Computed values

Cu₅MnGa₆O₁₃ [#187] was studied in r2SCAN+U, where its mean atomic volume equals 11.0 Å³ per atom. Within r²SCAN, YFe [R-3m] is found to have a mean atomic volume of 23.6 Å³ per atom.